DFT results

Compound & Space group & System & Method & Remark & Result \\
\hline
Ce-doped polar orthorhombic Hf$_{0.5}$Zr$_{0.5}$O$_2$ (Pca2₁) with Ce on 12.5% of cation sites & - & (111) film at +2% biaxial strain, one quasi-random Hf14Zr14Ce4O64 cell & r2SCAN+rVV10 & - & density 7.878 g/cm³; effective polar phonon frequency 271 cm-1 \\
hydroxylated monoclinic ZrO2(-111), with 4.5 bridging OH per nm² & - & surface O atom (bonded to 2 H and Zr; accepting an H bond from O, donating an H bond to O; 0.6 Å above the adsorbate-free surface's top heavy atom) beside reacted acetylacetone (enol) (split into C5H7O2 (on Zr) and H (on O)), coverage 0.75 per nm² & r2SCAN+rVV10 & other products may be lower & shortest bond length O-H 0.97 Å; longest bond length O-H 0.99 Å; bond length O-Zr 2.58 Å; hydrogen-bond length from H to its acceptor (accepted from O) 1.89 Å; hydrogen-bond length from H to its acceptor (donated to O) 1.73 Å \\
zincblende Si$_{0.5}$Ge$_{0.5}$ & F-43m, #216 & $\mathrm{Fe_{i}}$ center, an ordered alloy, net spin 3 μB at charge +1 and 2 μB at charge 0 & DFT (r2SCAN) & such values missed their lab check & relaxation energy (charge +1, from the geometry of charge 0) 0.09 eV; Huang Rhys factor (charge +1, from the geometry of charge 0) 5.0; effective phonon energy (charge +1, along the +1/0 configuration coordinate) 18 meV; relaxation energy (charge 0, from the geometry of charge +1) 0.10 eV; Huang Rhys factor (charge 0, from the geometry of charge +1) 5.0; effective phonon energy (charge 0, along the +1/0 configuration coordinate) 19 meV \\
gas-phase dissociation Sb(vinyl)Cl2⁺ → Sb(vinyl)Cl + Cl⁺ & - & - & ωB97M-V//ωB97X-D3(BJ) & not checked against measurements & dissociation energy at 0 K 7.05 eV \\
bare W(110) surface & - & Hf(NO3)4 adsorbed on a full inhibitor layer of bis(dimethylamino)dimethylsilane (bound by SiMe2(NMe2)2 → SiC4H12N* + C2H6N*; 1.3 per nm²), 1.48 nm² cell & optB88-vdW//r2SCAN+rVV10 & not checked against measurements; the adsorbed precursor is ionized, so this holds only at about one per cell & molecular adsorption energy (negative if bound) -1.14 eV \\
gas-phase dissociation Ga(tBu)2 → Ga(tBu) + tBu & - & - & B2GP-PLYP-D3(BJ)//ωB97X-D3(BJ) & not checked against measurements & bond dissociation energy at 0 K 1.02 eV \\
gas-phase dissociative ionization e⁻ + HfF3(NMe2) → HfF2(NMe2) + F⁺ + 2 e⁻ & - & - & r2SCAN-D4//ωB97X-D3(BJ) & not checked against measurements & thermochemical threshold energy at 0 K 24.35 eV \\
InAs & - & $\mathrm{I_{As}}$ center, in the growth that favours it most, with chemical potentials relative to the elements of -1.06 eV for I and -0.72 eV for As & r2SCAN+rVV10 with HSE06 band edges & not converged with the cell's size; not checked against measurements & formation energy with Fermi level at valence band top (charge +2) -0.02 eV; formation energy with Fermi level in mid gap 0.41 eV \\
TiO$_2$ (amorphous) & - & reaction Ti-O + H2 → Ti-H + H-O of one molecule with one Ti-O bond, at one 1.87 Å bond picked for a low transition state, with the attacked Ti bonded to 5 O, and the leaving O to 3 Ti at angles of 101° and 124° to the bond & r2SCAN on r2SCAN+rVV10 geometries & the same calculation in r2SCAN+rVV10 missed its lab check on reaction energies; a learned potential made the glass; other bonds change too; the search is unsure in glasses with a metal; reducing the cations instead may be far more favourable; the attacked bond doesn't fully break & reaction energy (from the free gas and the empty glass, negative if favourable) 0.89 eV \\
sapphire (Al$_2$O$_3$) & - & $\mathrm{Ru_{Al}}$ center, net spin 1 μB at charge -2 and 2 μB at charge -3, in a metastable form at charge -2 & DD-r2SCAN & one charge is never the lowest (negative U); such values missed their lab check & relaxation energy (charge -2, from the geometry of charge -3) 1.76 eV; Huang Rhys factor (charge -2, from the geometry of charge -3) 47; effective phonon energy (charge -2, along the -2/-3 configuration coordinate) 32 meV; relaxation energy (charge -3, from the geometry of charge -2) 1.98 eV; Huang Rhys factor (charge -3, from the geometry of charge -2) 55; effective phonon energy (charge -3, along the -2/-3 configuration coordinate) 31 meV \\
PtSi & Pnma & interstitial O & LAK + defect scattering theory & not checked against measurements; the crystal distorts easily, so it may depend on the cell; may depend on the cell's size & residual resistivity in the dilute limit (averaged over directions) 28.7 μΩ cm per at.% \\
monoclinic HfO$_2$ & P2$_1$/c, #14 & $\mathrm{Zr_{Hf}}$-$\mathrm{V_{O}}$, on the O site with 3 Hf neighbours at a mean 2.08 Å, net spin 1 μB at charge +1 and 0 μB at charge 0, in a metastable form at charge 0 & HSE06 + one-dimensional multiphonon theory & other routes probably dominate; such values missed their lab check badly, and real capture can be far faster & direct multiphonon capture cross-section at 300 K (electron capture at charge +1) 1.1e-16 cm²; direct multiphonon capture cross-section at 150 K (electron capture at charge +1) 1.1e-16 cm²; direct multiphonon capture cross-section at 450 K (electron capture at charge +1) 1.4e-16 cm²; direct multiphonon capture coefficient at 300 K (electron capture at charge +1) 1.1e-09 cm³/s; activation energy of the capture cross-section near 300 K (electron capture at charge +1) 0.01 eV \\
amorphous SiO$_2$ with 4.1 OH/nm² & - & reaction O-H* + Ru(PhEt)(Et-chd) → O-Ru(PhEt)(Et-chd·H)* (Ru(PhEt)(Et-chd) = (1-ethyl-1,4-cyclohexadiene)(ethylbenzene)ruthenium) at a full inhibitor layer of acetic acid (bound by AcOH + OH* → C2H3O2* + H2O; 3.4 per nm²), less one molecule per cell,, 1.45 nm² cell, gas at 10 Pa & transition-state theory on optB88-vdW//r2SCAN+rVV10 & not checked against measurements; a spectator ligand has slipped on or left its metal; an unconfirmed saddle; one patch of a glass that a learned potential made; the slab has a lower form; with estimated vibrations & log10 of the reverse rate constant in s⁻¹ (250 °C) 6.6 \\
hydrogen interstitial close to the amorphous Al$_2$O$_3$/amorphous InGa$_3$Zn$_2$O$_8$ interface & - & 0.6 Å into the amorphous InGa3Zn2O8 from interface 1, bonded to 1 O at charge +1, bonded to 1 Zn at charge -1 & DFT (r2SCAN) & one site in one model; a metastable level in HSE06; the glass itself may hold the carrier; the same calculation in HSE06 missed its lab check & transition level above valence band of amorphous InGa3Zn2O8 (0/-1) 0.86 eV \\
gas-phase reaction NbF4Cl → NbF4 + Cl & - & - & r2SCAN-D4//PBE0-D3(BJ) & not checked against measurements & bond dissociation enthalpy at 298 K 377.7 kJ/mol \\
gaseous RuHF & - & name: fluorohydridoruthenium & ωB97M-V//ωB97X-D3(BJ) & a ground state's spin is unsure & electronic energy of the triplet relative to the quintet 0.13 eV \\
Si & - & $\mathrm{Mg_{Si}}$ center, charge +1, spin 3/2, about Td symmetry, nucleus: Si with 4 Si at 2.35 to 2.36 Å, 7.73 Å from the atom with the most spin, mean of 12 alike & hybrid DFT (HSE06) & the isotropic part lacks core polarization & isotropic ²⁹Si hyperfine coupling a -1.69 MHz; axial ²⁹Si hyperfine coupling b (A∥ = a + 2b) -0.78 MHz \\
breakup of the free negative ion MgS⁻ into atomic magnesium and S⁻ & - & - & ωB97M-V//ωB97X-D3(BJ) & not checked against measurements & dissociation energy at 0 K 1.85 eV \\
MgO & Fm-3m & interstitial H, in its lowest form at each charge & hybrid DFT (HSE06) & not checked against measurements & transition level above valence band (+1/-1) 4.84 eV; pressure coefficient of the transition level's height above the valence band (+1/-1) 20 meV/GPa; pressure coefficient of the transition level's depth below the conduction band (+1/-1) 44 meV/GPa \\
Si(OSiH$_3$)$_3$–CH$_3$ + HF (aqueous Si–C cleavage, low-k organosilicate cluster model) & - & 3 further explicit waters, etchant at 1 mol/L, direct path with no adduct & LC-ωPBE-D3(BJ)/SMD//B3LYP-D4 & this method missed its lab check & Gibbs energy of the reactant complex relative to the separated reactants (25 °C) 30.8 kJ/mol; Gibbs energy of the transition state relative to the separated reactants (Si-F forms, Si-C breaks and 4 H transfers, 25 °C) 178.4 kJ/mol; Gibbs energy of the product complex relative to the separated reactants (25 °C) -62.1 kJ/mol \\
gas-phase dissociation Rh(hfac)(CO)⁻ → Rh(CO) + hfac⁻ & - & hfac: hexafluoroacetylacetonato & ωB97M-V//ωB97X-D3(BJ) & not checked against measurements & dissociation energy at 0 K 1.84 eV \\
reaction Mo((CH3)3CN)2Cl2(g) + 1/2 O2(g) → Mo(s) + 2 CH3C(CH3)NH(g) + 1/2 C2H4(g) + CO(g) + 2 HCl(g) & - & - & rev-vdW-DF2 & this method missed its lab check, putting depositions too far uphill & electronic reaction energy 2.42 eV; reaction free energy with each gas at 1 bar (200 °C) -0.95 eV; reaction free energy with each gas at 1 bar (300 °C) -1.57 eV; reaction free energy with each gas at 1 bar (400 °C) -2.19 eV \\
bilayer of α-In2Se3-type Ga2S3 (fourfold side down) in AbBcA BcCaB stacking & - & sites lettered from the bottom, anions in capitals & DFT-LDA & not checked against measurements & theoretical band gap 0.3 eV \\
anatase TiO2 with 1 La for Ti and 1 P for Ti in 8 formula units & - & lowest arrangement found, stress-free, space group P1 & r2SCAN+rVV10 & not checked against measurements; the anatase cell is probably only metastable; the anatase cell is partly reconstructed & effective coordination number of La 6; largest displacement of La from its ideal site 0.49 Å; mean bond length of P 1.537 Å; shortest bond of P 1.515 Å; effective coordination number of P 4; largest displacement of P from its ideal site 1.65 Å \\
Al(111) with 3.6 I per nm² on its terrace & - & etch step *AlI + *I → AlI2(g) (the Al is an adatom, and takes I from the terrace), 1.10 nm² cell & RPBE//r2SCAN+rVV10 & not checked against measurements; another form of the site takes a further ligand with no barrier; other bonds change too; the open-shell product is less sure; the saddle may be that of another motion & overall barrier (largest rise from any state to a later one, desorption included) 1.42 eV \\
gaseous (COF)2 & - & name: oxalyl fluoride & ωB97X-D3(BJ) & - & Hirshfeld charge on each F atom -0.04 e; Hirshfeld charge on each C atom 0.23 e; Hirshfeld charge on each O atom -0.19 e \\
wurtzite AlN containing 41.7 at.% scandium relative to total cations & - & (0001) film at +2% biaxial strain, one quasi-random Al28Sc20N48 cell, single domain & r2SCAN+rVV10 & not checked against measurements; functionals disagree widely & piezoelectric constant d33,f of a clamped film (along its normal) 31.39 pm/V \\
bixbyite In$_2$O$_3$ & Ia-3, #206 & $\mathrm{Ru_{In}}$ center, charge +2, spin 3/2, on the In site with 6 O at a mean 2.18 Å, about S6 symmetry, nucleus: O with 4 In at 2.10 to 2.26 Å, 4.04 Å from the atom with the most spin, mean of 6 alike & hybrid DFT (HSE06) & - & principal ¹⁷O hyperfine value (smallest in size) -0.81 MHz; principal ¹⁷O hyperfine value (middle in size) -1.85 MHz; principal ¹⁷O hyperfine value (largest in size) -3.33 MHz; core-polarization part of the isotropic ¹⁷O hyperfine coupling 0.93 MHz \\
a-InGaZnO$_4$ obtained at a quenching rate of 3 K ps⁻¹ & - & O atom (bonded to 1 In, 1 Ga and 2 Zn at 1.83 to 2.31 Å), defect-free, quenched sample 7 & r2SCAN with semicore states & such values missed their lab check; a learned potential made the glass & quadrupole coupling C_Q of ¹⁷O 3.01 MHz \\
GaN in the wurtzite structure & - & (0001) film at -2% biaxial strain & DFT (r2SCAN) & not checked against measurements & longitudinal sound speed along c at open circuit 8.41 km/s \\
the reaction Ru(CH3)Cl3* + H* → RuCl3* + CH4* on Ru(0001) & - & - & r2SCAN+rVV10//rev-vdW-DF2 & the same calculation in rev-vdW-DF2 missed its lab check; the saddle is only one stage's, and another may be higher; DFT didn't follow the whole path; the top lies below the separated reactants or products & activation barrier from the separately adsorbed reactants 0.74 eV \\
the aqueous cleavage of the Si-N bond of Si(NH2)(OH)2-N(SiH3)2 (a cluster model of silicon nitride) by H3PO4 & - & 3 further explicit waters, etchant at 1 mol/L, associative path & r2SCAN-D4/SMD//B3LYP-D4 & this method missed its lab check; probably overstates the barrier, as another protonated group would leave first; ωB97M-V's Si-N barriers are far below those from measured etch rates & Gibbs energy barrier at 25 °C (largest rise from the reactants or any minimum reached first) 36.0 kJ/mol; log10 of the Eyring rate per bond in s⁻¹ (25 °C, 1 mol/L of etchant) 6.5 \\